DFT results

At the r²SCAN level, triclinic Hg2OsF8 [P-1, #2] shows an energy above the ground-state hull of 26 meV per atom, an energy of cohesion of 3.19 eV/atom, a ρ of 7.65 g/cm³ and a ΔEf with SOC of -1.722 eV/atom.